DFT results

- Hf2TiRuN4 (P2/m): r2SCAN V/N 10.7 Å³ per atom
- Hf2SnPtSe8 (P2/m), +1.2% uniaxial strain along [100]: rVV10 (remark: without LO-TO splitting) top zone-centre optical mode 216 1/cm
- AlPtS2 (R-3m): PET-OMAD-S (machine-learned potential) enthalpy of formation -0.53 eV per atom
- HgAsOSe (C2): r2SCAN (remark: doubtful: it relaxed to a cell whose proportions differ from the given one's by over 8%; without LO-TO splitting) top zone-centre optical mode 673 1/cm
- Cs2SeI4 (I4/mmm), +2.4% biaxial strain in the (001) plane: CHGNet 0.3.0+D3(BJ) (machine-learned potential) V/N 50.5 Å³ per atom
- LuVN2 (P6_3/mmc): HSE06 (remark: doubtful: the gap is so narrow that the bands may be inverted) average electron effective mass 0.39 m0
- zinc selenide (R3m): PBEsol (remark: doubtful) low-frequency dielectric constant 10.1; vs measured: ZnSe (F-43m): static permittivity = 9.25 (300 K)
- Cs2RbIrO6 (Fm-3m): MACE-MPA-0+D3(BJ) (machine-learned potential) V/N 19.8 Å³ per atom
- CdY3C (Pm-3m), lattice parameters set to MgY3C values: r2SCAN mean NN distance 2.704 angstrom, mean bond length between the Cd site and its 12 nearest neighbours 3.531 angstrom
- BaCu4P2 (Cmmm): MACE-MPA-0 (machine-learned potential) lowest ω_opt(Γ) (< 0 if imaginary) 61.78 1/cm
- CuHgTlTe3 (Cm): PET-OMAD-S (machine-learned potential) lowest ω_opt(Γ) (< 0 if imaginary) 23.24 1/cm, average lattice thermal conductivity at room temperature 1.625 W/m-K, mean κ_lat of the monoisotopic crystal at room temperature 1.630 W/m-K
- TaNbRh2Pt2Zn2 (C222): OFR2 enthalpy of formation -0.60 eV per atom